DFT results

## hexagonal SiC in P6_3mc, phosphorus on the silicon sublattice at the Si core of a vacancy-type Frank partial, 4H polytype, Burgers vector 1/4[0001], line along ⟨11-20⟩, fault plane (0001), lowest core structure found, one defect per 12.3 Å of line
r2SCAN results
distance from P to its nearest atom (in the bulk, charge +1): 1.82 Å
Löwdin charge of P (in the bulk, charge +1): 1.30 e